DFT results

Crystal  Symmetry  System  Theory  Remark  Result
CdZnIn4O8  F-43m  uniaxially strained by +0.75% along [001]  MACE-MPA-0 (machine-learned potential)  -  atomic volume 13.9 Å^3/atom
GeHf2O6  C2  -  PBE  doubtful  ΔH_f -2.68 eV atom⁻¹
Na2HfWO6  C2  -  PET-OMat-S (machine-learned potential)  -  atomic volume 14.2 Å^3/atom
AgCuO  Cmme  -  PBE  -  maximum distance from Cu to its first-shell neighbors 1.829 angstrom